Simulation summary

Compound; Symmetry; Case; Functional; Remark; Result
SiH₃-SiH₃/OH⁻ etch reaction (silicon cluster model, Si-Si bond breaking, aqueous); -; associative pathway, 6 additional explicit waters, etchant concentration 1 mol/L; DLPNO-CCSD(T)/CBS//B3LYP-D4 plus ωB97M-V/SMD solvation; this method missed its lab check; ΔG of the product complex vs. separated reactants (25 °C) -78.7 kJ/mol
non-crystalline Ga-Zn oxide of metal composition Ga:Zn = 1:1; -; "O atom (of a hydroxyl; neighbours Zn at 1.99 Å (which has 4 O), Zn at 2.01 Å (4 O), Zn at 2.18 Å (3 O); H at 0.992 Å; 0.99 Å from the defect) at interstitial H (charge -1; as a hydroxyl; nearest metals Zn at 2.3 Å, Zn at 2.5 Å, Zn at 2.6 Å, Zn at 2.6 Å and Ga at 2.8 Å)"; LAK ΔSCF on r2SCAN geometries; "a learned potential made the glass; metals trap two of the electrons; without the cell's charged background, about 0.2 eV higher per unit of positive charge"; ΔBE(O 1s) relative to the O mean in the defect-free film 0.35 eV
InP; P63mc; wurtzite structure, in shear on (0001) along [2-1-10], other stresses relaxed; DFT-r2SCAN; -; "bond distance r_In–P (bond with the largest elongation, shear strain 0%) 2.564 Å; bond distance r_In–P (bond with the largest elongation, shear strain 1.4%) 2.564 Å; bond distance r_In–P (bond with the largest elongation, shear strain 3.5%) 2.564 Å; bond distance r_In–P (bond with the largest elongation, shear strain 7%) 2.568 Å; bond distance r_In–P (bond with the largest elongation, shear strain 10.5%) 2.573 Å; bond distance r_In–P (bond with the largest elongation, shear strain 14%) 2.580 Å"
non-crystalline Ga-Zn oxide of metal composition Ga:Zn = 1:2; -; "O atom (bonded to 1 Ga and 3 Zn; to 1 Ga and 2 Zn without the defect; 2.78 Å from the defect) at interstitial H (charge -1; as H on metal; nearest metals Ga at 1.7 Å, Zn at 1.7 Å, Ga at 2.6 Å, Zn at 2.9 Å and Zn at 3.3 Å)"; DFT-r2SCAN; "not checked against measurements; a learned potential made the glass; usually not the lowest form at this charge; without the cell's charged background, about 0.2 eV higher per unit of positive charge; with the core hole its sign may differ"; "ΔE_B(O 1s, initial state) with respect to the pristine-film O average -0.35 eV; O 1s binding energy shift in the initial-state approximation, relative to the same atom without the defect 0.15 eV"
amorphous In-Ga-Zn-O (In:Ga:Zn = 1:3:2); -; "In atom (neighbours O at 2.07, 2.14, 2.14 and 2.21 Å; H at 1.84 Å; nearest metal Ga at 2.98 Å; 1.84 Å from the defect) at interstitial H (charge -1; as H on metal; nearest metals In at 1.8 Å, In at 2.3 Å, Ga at 2.4 Å, Ga at 2.7 Å and Ga at 3.1 Å)"; DFT-r2SCAN; "not checked against measurements; a learned potential made the glass; usually not the lowest form at this charge; includes a lasting rearrangement of the glass; without the cell's charged background, about 0.2 eV higher per unit of positive charge; with the core hole its sign may differ"; "ΔE_B(In 1s, initial state) with respect to the pristine-film In average 0.03 eV; In 1s binding energy shift in the initial-state approximation, relative to the same atom without the defect 0.11 eV"
hydroxylated wurtzite ZnO(0001), with 5.6 bridging OH per nm²; -; "surface Zn atom (bonded to 3 O, and to O of the adsorbate; 1.2 Å below the adsorbate-free surface's top heavy atom) beside the adsorbed product of the step O-Sn(NMe2)3* + H2O → O-Sn(NMe2)2(OH)* + HNMe2 (earlier: Sn(NMe2)4 binds at O-H and loses NMe2 as HNMe2), coverage 0.92 per nm²"; HSE06 ΔSCF on r2SCAN+rVV10 geometries; "its lab check passed, but had no case like this; the slab has an unscreened polarization field; the slab's own field lowers the top's lines by roughly 0.2 eV against the substrate's; its calibration, in a metal, may not carry over; the product may have lower forms"; Zn 2p3/2 BE (vs. E_vac of the adsorbate-free surface, one-point calibration to experiment) 1024.17 eV
WC (tungsten carbide); P6̄m2; Reᵢ; optB86b-vdW on r2SCAN geometries; not checked against measurements; dissolution energy of Re, referenced to bulk Re 11.36 eV
rutile germania; -; interstitial Ag diffusion, path: the lowest for long-range travel along one line, charge +2; DFT-HSE06; not checked against measurements; "barrier height for migration 0.34 eV; volume of migration, defined as +∂E_m/∂p -0.1 Å³"
Pca2_1 ZrO₂ (011) slab in vacuum (8 cation layers); -; polar along c, each face carrying 3 HCl per 38 Å² surface cell; LDA on r2SCAN+rVV10 geometries; "not checked against measurements; includes the effect of the field from its faces' net charge; the bare film is only metastable; it may have no barrier to the lower form; only metastable"; mean HCl uptake energy per molecule, relative to the adsorbate-free film (negative if downhill) -1.734 eV
a Si vacancy near the interface of pseudomorphic Si0.5Ge0.5 on Si(001); -; 2.0 Å into the Si from interface 1, at a site bonded to 4 Si; TASK; "one site in one model; one charge is only metastable; a nearby site is lower; a lower state of another sort isn't counted; the same calculation in HSE06 missed its lab check"; "(+2/+1) charge transition level above the VBM of Si₀.₅Ge₀.₅ -0.49 eV; (+2/0) charge transition level above the VBM of Si₀.₅Ge₀.₅ -0.50 eV; (+1/0) charge transition level above the VBM of Si₀.₅Ge₀.₅ -0.50 eV"
the reactant complex of the gas-phase reaction Ru(cyclo[CHCHCHCHN])(EtCp) + SiH(OSiH3)3 → RuH(cyclo[CHCHCHCHN]) + Si(OSiH3)3(cyclo[C(CH2CH3)CHCHCHCH]); -; "singlet; second reactant: a molecular model of a hydride; surface modeled: silica"; PBE0-D3(BJ)//ωB97X-D3(BJ); not checked against measurements; relative enthalpy ΔH at 298 K (isolated reactants taken as zero) -34.7 kJ/mol
a-HfAl₂O₅; -; reaction Hf-O + NH3 → Hf-NH2 + H-O of one molecule with one Hf-O bond, at a typical 2.12 Å Hf–O bond (attacked Hf with CN = 6 to O, leaving O bound to 2 Al + 1 Hf, angles 117° and 132° to the bond), at the saddle point; r2SCAN+rVV10; "a learned potential made the glass; other bonds change too; the attacked bond doesn't fully break"; "net atomic charge on the attacked Hf (Bader) 2.66 e; QTAIM charge of the leaving O atom -1.41 e; q_Bader(N of the molecule) -1.56 e; atoms-in-molecules (AIM) net charge of the transferred hydrogen 0.62 e"
bond scission in adsorbed SiN(CH₃)₂ yielding N(CH₃)₂* + Si* on the Co/Si termination of CoSi₂(110); -; -; harmonic transition-state theory on rev-vdW-DF2; this method missed its lab check on barriers; "base-10 logarithm of the forward reaction rate constant in s⁻¹ at 200 °C 0.7; base-10 logarithm of the forward reaction rate constant in s⁻¹ at 300 °C 2.6; base-10 logarithm of the forward reaction rate constant in s⁻¹ at 400 °C 3.9; log₁₀(k_−1/s⁻¹), reverse step, per site with θ = 1 for each reacting adsorbate, T = 300 °C 4.9"
(101̄0) surface of LaCl₃; -; "top La atom (originally bonded to 8 Cl) carrying 3 dmae (the surface has 3 Cl fewer; dmae = 2-dimethylaminoethoxide), simulation cell with a 1.96 nm² cross-section parallel to the surface"; r2SCAN+rVV10; -; "atoms-in-molecules (AIM) Bader charge of La 2.17 e; summed ligand Bader charge -2.04 e; outward displacement of the La atom -0.08 Å; shortest surface bond of the La atom 2.91 Å; residual coordination number of the La atom to the surface 5"
cyclo[CH₂CH₂CH₂CH₂CH₂CH]* → cyclo[CH₂CH₂CH₂CH₂CHCH]* + H* on Si/Ti-terminated Ti₅Si₃(0001); -; -; harmonic transition-state theory on r2SCAN+rVV10//rev-vdW-DF2; "the same calculation in rev-vdW-DF2 missed its lab check on barriers; run without spin, with rev-vdW-DF2's change with spin added; the program warned about an electronic state"; "base-10 logarithm of the forward reaction rate constant in s⁻¹ at 200 °C 3.3; base-10 logarithm of the forward reaction rate constant in s⁻¹ at 300 °C 5.0; base-10 logarithm of the forward reaction rate constant in s⁻¹ at 400 °C 6.3; log₁₀(k_−1/s⁻¹), reverse step, per site with θ = 1 for each reacting adsorbate, T = 300 °C -2.0"
V₂N (divanadium nitride); P3̄1m; iron impurity atoms dissolved, rich limits from the elemental reference phases or the onset of spontaneous vacancy formation, neglecting secondary compound phases; DFT-r2SCAN; not checked against measurements; "V-rich equilibrium activation enthalpy of interstitial diffusion, with its most stable site as the zero of energy 3.74 eV; N-rich equilibrium activation enthalpy of interstitial diffusion, with its most stable site as the zero of energy 5.38 eV"
Ir thermal ALD (Ir(EtCp)(COD)/purge/N₂H₄/purge) on Ir(211); -; doses: 10 Pa for 2 s then 100 Pa for 10 s, with 5 s purges, cod: 1,5-cyclooctadiene; a mean-field microkinetic model on optB88-vdW//rev-vdW-DF2 (worse than guessing on published processes); "this model missed its lab check; every site acts as a step edge in the model; the precursor already loosens a ligand as it lands; the model has no sink for the precursor's carbon, so any that stays limits growth; self-limited growth"; net Ir deposition per ALD cycle at 400 °C 1.4 atoms/nm²
amorphous InGaZnO4 with 6.9 OH per nm²; -; band of the symmetric C-H stretch of CH3 bonded to C (3 modes per cell) at the reacting site before the step O-H* + O-SiH2(NHtBu)* → (O)2SiH2* + tBuNH2 (earlier: SiH2(NHtBu)2 binds at O-H and loses NHtBu as tBuNH2), 1.2 nm² cell; DFT-PBEsol; one small patch, and a learned potential made the glass; mean bond distance of the stretching bonds 1.105 Å
InN(0001̄):H; -; reaction H* + H* → H2(g) (recombinative desorption) at two neighbouring top atoms (N-H and N-H), 0.75 ML H coverage, 1.30 nm² surface cell; transition-state theory on RPBE//r2SCAN+rVV10; "r2SCAN+rVV10 missed its lab check on barriers; a spin crossing wasn't calculated"; "log10[k(400 °C)/s⁻¹] -19.2; log10[k(550 °C)/s⁻¹] -13.0; log10[k(700 °C)/s⁻¹] -8.7"
diamond (carbon); -; Pd_C, ground-state structure at each charge state q; DFT-HSE06; -; triply degenerate eigenvalue of the elastic dipole tensor (q = -1, E_F = E_v, > 0 for dilatation of the crystal) 39.0 eV
rhombohedral YOF; R-3m; Cr on Y's site; DFT-HSE06; this method missed its lab check on levels; full width at half maximum of the emission band at 300 K for hole capture at charge -1 0.86 eV
hydroxylated α-Al₂O₃(0001) surface with 15.3 bridging OH groups per nm²; -; "band of the O-H stretch of OH bonded to two Al (the higher in wavenumber of 2 such; 3 modes per cell) at the reacting site before the step O-H* + Si(nPr)Cl3 → O-Si(nPr)Cl2* + HCl, cell covering 1.4 square nanometres"; DFT-PBEsol; not checked against measurements; out-of-plane IR intensity per cell 34 km/mol
wurtzite GaN; P63mc; Mn on Ga's site next to Si on Ga's site, charge 0, spin 5/2, about Cs symmetry, nucleus: Ga with 4 N at 1.91 to 1.97 Å, 3.19 Å from the atom with the most spin, mean of 2 alike; DD-PBE0 on HSE06 geometries; the isotropic part lacks core polarization; "isotropic hf interaction constant a of ⁶⁹Ga 8.44 MHz; Ga-69 dipolar hyperfine constant A_dip (A∥ = A_iso + 2A_dip) 0.64 MHz"
gaseous TeO2(OH); -; name: hydroxodioxotellurium; binary-encounter-Bethe (BEB) theory on G0W0 levels//ωB97X-D3(BJ); this method missed its lab check; maximum total electron-impact ionization cross section 9.26 Å²
amorphous Si₂₈B₆P₄O₇₅ (BPSG, 3 B : 2 P : 14 Si); -; reaction P-O + HCl → P-Cl + H-O of one molecule with one P-O bond, at one 1.57 Å bond chosen for a low-energy saddle point, where the P under attack has 4 O neighbours and the leaving O has 1 P and 1 Si, its other bond lying at 151° to this one; rev-vdW-DF2 on r2SCAN+rVV10 geometries; "not checked against measurements; the glass is a bond-switching model"; encounter complex energy relative to the infinitely separated molecule and glass -0.43 eV
Si–Si bond rupture in aqueous medium with HF₂⁻ as the etching species (silicon represented by the cluster Si(SiH₃)(OH)₂–SiH₃); -; cluster-continuum, 1 added explicit waters, etchant at 1 M, addition–elimination via an adduct; ωB97M-V/SMD//B3LYP-D4; "this method missed its lab check; with so few waters the barrier may be far off"; "ΔG‡ at 25 °C (maximum rise in G from the reactants or any prior minimum) 51.7 kJ/mol; log10 of the Eyring rate constant per bond (s⁻¹) at 25 °C and 1 M etchant 3.7; decimal logarithm of the second-order Eyring rate coefficient per bond in dm³ mol⁻¹ s⁻¹ at 25 °C and infinite dilution 3.7"
ZrSi₂ (zirconium disilicide); Cmcm; In_Zr; optB86b-vdW on r2SCAN geometries; not checked against measurements; solution energy of In relative to bulk In and bulk Zr 5.07 eV
monoclinic hafnia; -; Se_O, charge -1, spin 1/2, on the O site with 3 Hf at a mean 2.08 Å, about C1 symmetry, nucleus: Hf with 7 O at 2.04 to 2.26 Å, 6.71 Å from the atom with the most spin; DD-PBE0 on HSE06 geometries; "hardly checked against measurements for such a metal; the orbital term is left out, and may be large; the isotropic part lacks core polarization"; "Hf-177 isotropic HFCC 7.22 MHz; ¹⁷⁷Hf dipolar HFC A_dip (A∥ = A_iso + 2A_dip) 0.08 MHz"
amorphous In-Ga-Zn-O (In:Ga:Zn = 1:3:6); -; O atom (neighbours Zn at 1.98 Å (which has 4 O), Zn at 2.03 Å (5 O), Zn at 2.05 Å (4 O), In at 2.18 Å (5 O)), pristine structure from quench run 8, 1 eV line broadening, absolute energy scale set by the measured peak of ZnO; r2SCAN with a full core hole; "not checked against measurements; a learned potential made the glass"; "O K-edge XANES peak height (absolute cross section, peak 1 of 2) 1.09 Mb; O K-edge XAS peak cross-section (peak 2 of 2) 0.77 Mb"
elementary step Mo(C₆H₆)(CO)₃* → Mo(CO)₃* + C₆H₆* on Mo(110) at an H precoverage of 11.4 nm⁻²; -; 1.75 nm² of surface per periodic cell; rev-vdW-DF2; "this method missed its lab check on clean surfaces' barriers; the surface itself rearranges; only an estimate, as no saddle converged"; "forward activation barrier from the adsorbed reactant 4.38 eV; E_TS − E(gas-phase reactant) -0.15 eV"
IrO₂ (iridium oxide); P4₂/mnm; vacancy-mediated migration of Au, substitutional on the Ir site, paired with V_Ir; RPBE on r2SCAN geometries; "not checked against measurements; a structure wasn't relaxed in its final electronic state"; impurity–vacancy binding energy (positive if attractive) 0.09 eV
thermal ALD of W on W(110) using WBr₅ and Si₂H₆; -; doses: 10 Pa for 2 s then 100 Pa for 10 s, with 5 s purges; a mean-field microkinetic model on r2SCAN+rVV10//rev-vdW-DF2 (worse than guessing on published processes); this model missed its lab check; highest temperature of the ALD window, scanned from 50 to 400 °C 400 °C